Simulation summary

| Formula | Space group | Case | Theory | Remark | ∫(ρ↑ − ρ↓) dV over the atom's Voronoi cell [electrons] |
|---|---|---|---|---|---|
| diamond cubic Si | Fd-3m | interstitial Hf, charge +2, spin 1, about C3v symmetry, nucleus: Si with 4 Si at 2.33 to 2.44 Å and 1 Hf at 2.56 Å, 2.56 Å from the atom with the most spin | r2SCAN on HSE06 geometries | the ground state is unsure | 0.076 |